Simulation summary

With DFT (LDA), we obtain for a sheet of Sn2ZrS6 in C2/m (number of layers: 2) an electron affinity (EA) of 6.00 eV.

Calculations on the (100) face of Zn6SeTe5 in C2 (thickness t = 19.1 Å) with PW91 yield an ionization potential (IP) of 5.19 eV.